We ran r2SCAN + SOC on electrons in the conduction band of CuNbS3 (space group No. 62) (remark: The undoped crystal's own electrons and holes change the coefficient by 10 μV/K or more up to 10¹⁹ per cm³ at 600 K and up to 10²⁰ at 900 K, and the second set's often at heavier doping and lower temperature too. Those values, of which some even have their sign reversed, hang on the gap, and on giving electrons and holes the same relaxation time. r2SCAN usually makes a gap too narrow) and found that its Seebeck coefficient at 600 K (doping 1e+18 per cm³) is -1 μV/K. When CrGeIrO6 (space group No. 102) is calculated with r2SCAN+U, the field gradient Vzz (Ir) is 24.2 ×10²¹ V/m², the field gradient's asymmetry (Ir) is 0.20, the quadrupole coupling size (Ir) is 478 MHz and the highest NQR line (Ir) is 241 MHz. When Cs3Ge2H4 (space group No. 15) is calculated with HSE06 hybrid DFT, the calculated least direct gap is 0.27 eV. We ran r2SCAN + SOC on CoRh2Ta (space group No. 123) and found that its magnetic anisotropy constant is -1.86 MJ/m³ and its magnetic anisotropy energy is -0.64 meV per magnetic atom. When Hf2PdPt (space group No. 38) is calculated with r2SCAN meta-GGA, the field gradient Vzz (Pt) is 31.8 ×10²¹ V/m² and the field gradient's asymmetry (Pt) is 0.22. When NbAs(001) (I4_1md) grown on Ag2BaSnSe4(001) (I222) is calculated with r2SCAN+rVV10 (remark: this method failed a lab check: work of separation), the work of separation is 0.48 J/m². When Br8Cu3Rb2 (space group No. 2) is calculated with r2SCAN+rVV10, the distance to the next valence band of its spin is 0.05 eV. We ran r2SCAN+rVV10 on CuF2O2 (space group No. 12) and found that its hole mass within layers is 8.3 m_e, its hole density of states mass is 11 m_e, its effective density of valence states at 300 K is 9.7e+20 per cm³, its distance to the next valence band of its spin is 0.10 eV and its distance to the valence top of the other spin is 0.02 eV. When the 197Au Mössbauer resonance in Au2PrSi2 (space group No. 139) is calculated with r2SCAN meta-GGA, the quadrupole splitting (Au) is -1.26 mm/s, the field gradient Vzz (Au) is -11.9 ×10²¹ V/m² and the field gradient's asymmetry (Au) is 0.00. We ran r2SCAN with HSE06 band edges on a S dopant on a F site (S_F) in FNaO4PY (space group No. 12) (in the growth that favours it most) (remark: further charges may be stable) and found that its formation energy with Fermi level at valence band top (charge +1) is 0.20 eV. We ran r2SCAN meta-GGA on Al4Pt4Sr3 (space group No. 217) and found that its field gradient Vzz (Pt) is -33.1 ×10²¹ V/m² and its field gradient's asymmetry (Pt) is 0.00. We ran r2SCAN+U+rVV10 shifted to the HSE06 gap on Cl6CsMgNi (space group No. 5) and found that its direct absorption at 589 nm is 11 per μm. We ran r2SCAN meta-GGA on SrCaIr4 (space group F-43m) and found that its field gradient Vzz (Ir) is -18.3 ×10²¹ V/m², its field gradient's asymmetry (Ir) is 0.00, its quadrupole coupling size (Ir) is 361 MHz and its highest NQR line (Ir) is 180 MHz. We ran r2SCAN with HSE06 band edges on a W dopant on a Nb site (W_Nb) in LaNbO4 (space group No. 88) (in the growth that favours it most) and found that its formation energy with Fermi level at valence band top (charge +1) is -3.78 eV, its formation energy with Fermi level at valence band top (charge 0) is 0.71 eV and its formation energy with Fermi level at valence band top (charge -1) is 5.97 eV. When Sr2ZnN2(001) (I4/mmm) grown on Sr3BiN(100) (Pm-3m) is calculated with r2SCAN+rVV10 with HSE06 band edges (remark: this method missed its lab check), the valence offset (film less substrate) is -0.47 eV. We ran r2SCAN + SOC on GaMn2Zn6 (space group No. 69) and found that its orbital moments (spins along b, Mn) is 0.009 μB and its orbital moments (spins along a, Mn) is 0.009 μB. We ran r2SCAN + SOC on p-type conduction in AuLaSb2 (space group No. 129) (remark: The undoped crystal's own electrons and holes change the coefficient by 10 μV/K or more up to 10²¹ per cm³ at 300 K, up to 10²¹ at 600 K and up to 10²¹ at 900 K, and the second set's often at heavier doping and lower temperature too. Those values, of which some even have their sign reversed, hang on the overlap, and on giving electrons and holes the same relaxation time. r2SCAN can close a real gap. HSE06 gives these bands no gap) and found that its Seebeck coefficient at 300 K (doping 1e+18 per cm³) is -12 μV/K, its Seebeck coefficient at 300 K (doping 1e+19 per cm³) is -12 μV/K and its Seebeck coefficient at 300 K (doping 1e+20 per cm³) is -14 μV/K. When Mg3Al2Se6 (space group R3) is calculated with r2SCAN+rVV10, the rms displacement along one axis at 0 K (Mg) is 0.061 Å, the rms displacement along one axis at 0 K (Al) is 0.054 Å and the rms displacement along one axis at 0 K (Se) is 0.047 Å. We ran r2SCAN meta-GGA on Mo 3d core-level photoemission in Ca6MoO8 (space group No. 139) (reference: molybdenum, in space group 229) and found that its binding energy from the valence band top is 228.41 eV, its binding energy shift is 0.51 eV, its initial state part of the shift is 0.83 eV and its screening part of the shift is -0.31 eV. When Co6InLa12 (space group No. 204) is calculated with r2SCAN meta-GGA, the mean spins by Hirshfeld partitioning (Co) is 0.83 μB. We ran r2SCAN+rVV10 on SrSbTe2F (space group P4/nmm) and found that its formation energy is -1.72 eV per atom. When CLa2Ru (space group No. 71) is calculated with r2SCAN+rVV10, the mean Bader basin volume (La) is 32.7 Å³, the mean Bader basin volume (Ru) is 27.5 Å³ and the mean Bader basin volume (C) is 11.9 Å³. We ran r2SCAN meta-GGA on Co2NiIrAl4 (space group R-3m) and found that its field gradient Vzz (Ir) is 1.73 ×10²¹ V/m², its field gradient's asymmetry (Ir) is 0.25, its quadrupole coupling size (Ir) is 34.2 MHz and its highest NQR line (Ir) is 17.3 MHz. We ran r2SCAN meta-GGA on NbTiZr (space group No. 24) and found that its mean Bader charge (Zr) is 0.87 e, its mean Bader charge (Ti) is 0.38 e and its mean Bader charge (Nb) is -1.25 e. When CoRhZr6 (space group No. 139) is calculated with r2SCAN + SOC, the orbital moments (spins along a, Rh) is 0.014 μB. When AlTe (space group P63/mmc) is calculated with HSE06 + SOC, the undoped Seebeck coefficient (900 K) is -48 μV/K. When C12H11N3O2 (space group P-1) is calculated with r2SCAN+rVV10 shifted to the HSE06 gap, the Abbe number is 13. When NiRuRhPt (space group I-4m2) is calculated with r2SCAN meta-GGA (remark: The state that began with all its spins parallel has lost its moments, and lies 4.9 meV per spin above this order in r2SCAN, which is far less than parallel spins do in the model. So its spins don't follow the model, and none of these values can be relied on), the Neel temperature is 68 K, the mean field temperature is 95 K, the Curie Weiss temperature is -64 K, the magnon bandwidth is 98 meV and the fastest magnon speed is 56 km/s. We ran r2SCAN meta-GGA on the 193Ir Mössbauer resonance in CoIr3K4S8 (space group No. 166) and found that its quadrupole splitting (Ir) is 1.64 mm/s, its field gradient Vzz (Ir) is 9.78 ×10²¹ V/m² and its field gradient's asymmetry (Ir) is 0.74. We ran r2SCAN+rVV10 on Br6Ga2HgLi2 (space group No. 2) and found that its quadrupole coupling size (Hg) is 89.4 MHz and its highest NQR line (Hg) is 47.3 MHz. We ran HSE06 hybrid DFT on Be on B's site next to C on As's site in cubic BAs (space group F-43m) (remark: shallow levels aren't counted) and found that its lowest stable charge is -2 e. When BaCa2Zn (space group No. 71) is calculated with r2SCAN meta-GGA, the resistivity times mean free path along worst axis is 29.4 ×10⁻¹⁶ Ω m².